With RPA@r2SCAN, we obtain for intermetallic MoRhCu$_4$ [#216] a formation energy from the elements of 0.12 eV/atom. With Stillinger-Weber (force field), we obtain for ordered HgS$_{0.25}$Se$_{0.75}$ [#156] a bulk modulus B of 55 GPa.